Computed values

Task: estimate the rev-vdW-DF2//r2SCAN+rVV10 result for CF2/m-HfO2(-111) (clean surface) (coverage 0.76 per nm², reacted: split into CF (on Hf and O) and F (on Hf), 1 C-F bond opened) (remark: not checked against measurements; other products may be lower).
Answer: reactive adsorption energy from the gas (negative if exothermic) -3.10 eV

Task: estimate the HSE06-D3//r2SCAN+rVV10 result for trisilylamine adsorbed on dried amorphous SiO2, with strained, exposed Si and 1.4 free OH per nm² (coverage 0.69 per nm², reacted: split into Si2NH6 (on Si) and SiH3 (on O), 1 Si-N bond opened) (remark: the same calculation in r2SCAN+rVV10 missed its lab check; one small patch, and a learned potential made the glass; the surface is metastable, as it has a lower form; other products may be lower).
Answer: reactive adsorption energy from the gas (negative if exothermic) -2.67 eV